Task: estimate the r²SCAN result for a Ga atom (bonded to 4 O; 3.61 Å from the defect) at an O vacancy holding two H (charge +2; as one H on metal and a hydroxyl; the missing O was bonded to 2 In and 2 Zn; nearest metals Zn at 1.7 Å, Zn at 1.9 Å, In at 2.9 Å, In at 3.4 Å and Ga at 3.5 Å) in non-crystalline InGaZnO₄ formed by cooling at 270 kelvin per picosecond (remark: such values missed their lab check; a learned potential made the glass; includes a lasting rearrangement of the glass).
Answer: ⁷¹Ga quadrupole coupling C_Q (eQV_zz/h) -10.9 MHz and EFG asymmetry parameter η 0.33